Computed values

When a rhombohedral Ga2Al3Sb5(11-20) slab (R3m) (8.8-Å-thick slab) is calculated with SevenNet-0 (machine-learned potential), the surface energy is 0.41 J/m2.